DFT results

We ran r2SCAN+rVV10 on rescaled PBEsol geometries on a kink in a step parallel to the [1-10] direction on the (110) facet of Cu (space group Fm-3m) (calculated on vicinal (15 17 -3) with 9.5 Å wide terraces and a kink–kink distance of 7.6 Å, no reconstruction) (remark: this method missed its lab check; not converged with the slab's thickness or the k-mesh) and found that its estimated mean kink–kink distance for noninteracting thermal kinks at T = 25 °C is 110 nm. When a kink in a step parallel to the [011] direction on the (100) facet of Ag (space group Fm-3m) (calculated on vicinal (29 -5 3) with 10.4 Å wide terraces and a kink–kink distance of 11.5 Å, no reconstruction) is calculated with GGA-PBEsol (remark: the same calculation in r2SCAN+rVV10 missed its lab check; not converged with the slab's thickness or the k-mesh), the estimated mean kink–kink distance for noninteracting thermal kinks at T = 25 °C is 10 nm and the estimated mean kink–kink distance for noninteracting thermal kinks at T = 200 °C is 2.4 nm.